* Cu2S2Se2SiZn (space group C2, no. 5), (1 1 0) surface plane, terminated by half a layer of Se over Zn, from the bulk band edges: DFT-r2SCAN ionization energy 5.18 eV
* O6Se2Zr (space group P2_1/c, no. 14), (0 1 1) surface plane, terminated by O over Se and O, from the bulk band edges: DFT-r2SCAN ionization energy 8.17 eV
* rubidium titanium chloride (Rb3Ti2Cl9) (space group Cmc2_1, no. 36), (0 2 1) surface plane, terminated by Cl over Rb, from the bulk band edges: r2SCAN+U+rVV10 ionization energy 5.02 eV
* ZnFe2(AsO4)2(OH)2 (space group P21/c), (011) surface, ending in O over half a plane of Zn and OH, from the bulk band edges: DFT-HSE06 ionization energy 8.85 eV
* CdInPSe (space group R3m, no. 160), (01-18) surface plane, terminated by CdInPSe over CdInPSe, from the bulk band edges: r2SCAN+rVV10 ionization energy 5.63 eV
* S4Se2W3 (space group P3m1, no. 156), (0001) surface plane, terminated by S over W, S, S, W, S and Se, from the bulk band edges: DFT-HSE06 ionization energy 5.44 eV
* B2Mg3O8Pt (space group C2/m, no. 12), (1 1 1) surface plane, terminated by O over half a layer of Mg2B2, 2 O, O and MgPt, from the bulk band edges: DFT-HSE06 ionization energy 7.81 eV
* B6P (space group R-3m, no. 166), (0001) surface plane, terminated by 3 B over P, 3 B and 3 B, from the bulk band edges: DFT-r2SCAN ionization energy 6.61 eV
* Na2Ta4O11 (space group R-3c), (01-12) surface, ending in 0.5 Na (out of NaO) over O, 2 O, Ta, O, Ta, O, Ta, 2 O, O, NaO and TaO, from the bulk band edges: DFT-HSE06 ionization energy 8.49 eV
* silver tin fluoride (AgSnF5) (space group C2/c, no. 15), (1 0 0) surface plane, terminated by F over F and AgSnF, from the bulk band edges: DFT-r2SCAN ionization energy 7.83 eV
* LiLa2SbO6 (space group P21/c), (10-1) surface, ending in O over O and O, from the bulk band edges: DFT-HSE06 ionization energy 7.20 eV
* barium manganese platinum oxide (Ba3Mn2PtO9) (space group R-3m, no. 166), (10-14) surface plane, terminated by half a layer of Mn2O2 over 2 O, from the bulk band edges: DFT-HSE06 ionization energy 6.58 eV
* lutetium titanium oxide (Lu2TiO5) (space group Pnma, no. 62), (0 0 1) surface plane, terminated by O over Lu, from the bulk band edges: DFT-HSE06 ionization energy 7.04 eV
* calcium palladium fluoride (CaPdF4) (space group I4/mcm, no. 140), (1 1 2) surface plane, terminated by F over 2 F, from the bulk band edges: DFT-HSE06 ionization energy 8.44 eV
* O5SZn2 (space group C2/m, no. 12), (0 0 1) surface plane, terminated by O over S, from the bulk band edges: DFT-r2SCAN ionization energy 8.57 eV
* Ag3Co(CN)6 (space group P-31m), (10-10) surface, ending in half a plane of Ag over 2 N, from the bulk band edges: DFT-r2SCAN ionization energy 6.70 eV
* CO7SiY2 (space group P-1, no. 2), (1 0 0) surface plane, terminated by O over 2 O, from the bulk band edges: DFT-HSE06 ionization energy 8.46 eV
* Ca5Ge3O11 (space group P-1, no. 2), (0 0 1) surface plane, terminated by 2 O over Ca, half a layer of Ca and Ge, from the bulk band edges: DFT-HSE06 ionization energy 6.16 eV
* Cs2AgSbCl6 double perovskite (space group Fm-3m), (110) surface, ending in half a plane of Cl over Cs2AgSbCl2, from the bulk band edges: r2SCAN+rVV10 ionization energy 5.34 eV
* C13H9MnNO5 (space group Imma, no. 74), (1 1 0) surface plane, terminated by 3 H (out of C2H3) over O, 2 C (out of 3 C), CONH, H, 3 C, C2H2 (out of C2H3) and C, from the bulk band edges: DFT-HSE06 ionization energy 5.81 eV
* silver copper tantalum telluride (Ag2CuTaTe4) (space group P-42m, no. 111), (0 0 1) surface plane, terminated by half a layer of Cu over 2 Te, from the bulk band edges: DFT-HSE06 ionization energy 4.79 eV
* BaO10Sc2Si3 (space group P2_1/m, no. 11), (1 0 0) surface plane, terminated by 2 O over O, from the bulk band edges: DFT-r2SCAN ionization energy 6.88 eV
* CdCu2Se4Si (space group Pmn2_1, no. 31), (0 1 0) surface plane, terminated by 2 Se over 2 Cu, from the bulk band edges: DFT-HSE06 ionization energy 5.57 eV
* P2PtSi3 (space group P1, no. 1), (2 0 -3) surface plane, terminated by 0.5 Si (out of PtSi2P) over SiP, from the bulk band edges: DFT-r2SCAN ionization energy 5.16 eV
* K3AsS4 (space group Pnma), (010) surface, ending in K over S, from the bulk band edges: DFT-HSE06 ionization energy 4.66 eV
* Ag2BaCuO8V2 (space group P-1, no. 2), (0 0 1) surface plane, terminated by half a layer of Cu over O, O, Ag, O, V, O and Ba, from the bulk band edges: DFT-r2SCAN ionization energy 5.93 eV
* barium calcium uranium oxide (Ba2CaUO6) (space group P2_1/c, no. 14), (1 0 -1) surface plane, terminated by O over O, from the bulk band edges: DFT-r2SCAN ionization energy 5.79 eV
* Zn3BeSe4 (space group P-43m), (110) surface, ending in Se over 2 Zn, from the bulk band edges: DFT-r2SCAN ionization energy 5.96 eV
* BaLaBi2S6 (space group P21/c), (011) surface, ending in S over S, from the bulk band edges: r2SCAN+rVV10 ionization energy 4.95 eV
* příbramite (CuSbSe2) (space group Pnma), (001) surface, ending in Sb over Se, from the bulk band edges: DFT-HSE06 ionization energy 4.88 eV; vs experimental value: CuSbSe2 (Pnma): ionisation energy 4.88 eV (hydrazine solution-processed film)
* K4O7P2 (space group P6_3/mmc, no. 194), (10-10) surface plane, terminated by half a layer of K over 4 O, from the bulk band edges: DFT-r2SCAN ionization energy 4.31 eV
* 2H-CuAlO2 (space group P63/mmc), (10-10) surface, ending in CuO2 over 2 Al, from the bulk band edges: DFT-r2SCAN ionization energy 5.26 eV